We ran PBEsol ΔSCF on r2SCAN+rVV10 geometries on a Ge atom (in C10H28GeO2SbSi2; bonded to 2 O and Sb, and to O of the surface) of the adsorbed product of the step O-Ge(OEt)3* + Sb(SiMe3)3 → O-Ge(OEt)2(Sb(SiMe3)2)* + SiMe3(OEt) (earlier: Ge(OEt)4 binds at O-H and loses OEt as EtOH) on hydroxylated α-cristobalite SiO2(101) (single silanols, 4.9 OH/nm²) (coverage 0.61 per nm²) (remark: not checked against measurements; a 3p hole stands in for the 3d one; the product may have lower forms; less sure, as electrons probably drifted into a level that the hole pulls down) and found that its core-level Ge 3d5/2 binding-energy shift (relative to Ge bonded to 4 O in gaseous Ge(OEt)4) is -0.11 eV.